DFT results

Q: What does optB86b-vdW give for a neutral vacancy on the La sublattice (V_La) (site 2 of 2) in La3 O6 Sc1 (Amm2) (30-atom cell, from the pure elements) (remark: doubtful: it includes the strain energy of another functional's geometry)?
A: The formation energy is 13.2 eV.

Q: What does PET-OMat-S (machine-learned potential) give for a neutral vacancy on the Pt sublattice (V_Pt) (4-fold site) in Gd1 Ge2 Pt2 (P4/nmm) (30-atom cell, from the pure elements)?
A: The formation energy is 1.2 eV.